First-principles data

NbW (Fd-3m, No. 227) by r2SCAN → mean density of states in a window of roughly ±0.2 eV centred on EF 0.655 states/eV per atom, average band velocity magnitude at EF 7.241 10⁵ m/s, modulus of rigidity (Hill average) 73.23 GPa, E_Hill 199.8 GPa, c11 392.6 GPa, c12 172.4 GPa